DFT results

formula; space group; case; theory; remark; result
Al2Fe2Y; I4/mmm, No. 139; -; mBEEF; -; net spin moment 0.72 μ_B/atom
MgTiHgGa; Pmmm; -; r²SCAN; -; bulk modulus K 92 GPa
Cd2N2Sr; P-3m1, No. 164; -; PBEsol; -; V/N 16.3 Å³ per atom
NbPt2SSe5; P3m1, No. 156; pressurized to 1 GPa; rev-vdW-DF2; -; calculated energy gap 0.00 eV
Ni3PtSb4Ti3; Cm, No. 8; -; SevenNet-0 (machine-learned potential); -; E_f -0.61 eV per atom
Pb2CaNSb; P4/mmm; -; PET-OMat-S (machine-learned potential); -; lowest zone-centre optic mode frequency (negative when imaginary) -209.0 cm⁻¹
C5H8NO3PTe; P2_1/c, No. 14; -; DD-RSH-CAM; -; calculated smallest direct gap 4.405 eV
La4O8Pt; Cmmm, No. 65; pressurized to 1.5 GPa; PBEsol; -; V/N 13.9 Å³ per atom
FePdRh6; Pmm2, No. 25; -; PBEsol; not the ground state; "density of states within about 0.2 eV of the Fermi energy 1.499 states/eV per atom; degree of spin polarisation around E_F 9.59 %; maximum local spin moment 3.005 μ_B"
Cu2GeLuP; I4mm, No. 107; -; PBEsol+U+SOC; -; density of states within about 0.2 eV of the Fermi energy 0.443 states/eV per atom
Ga5In2N6Sb; R3m, No. 160; -; PBEsol; -; V/N 14.5 Å³ per atom
Cl5Cs2In; P4/mmm, No. 123; [100] axis strained uniaxially by +0.5%; PBEsol; doubtful; hole effective mass (harmonic mean over directions) 1.600 m_e